First-principles data

The ligand transfer F* + SiHCl(CH3)2 → Cl* + SiHF(CH3)2, which hands Cl to a top Li atom (originally bonded to 5 F) on (100) surface of LiF (1.18 nm² cell) was studied in r2SCAN+rVV10 (remark: the product has a lower form), where its Cl-Li distance of the newly formed bond in the product equals 2.31 Å.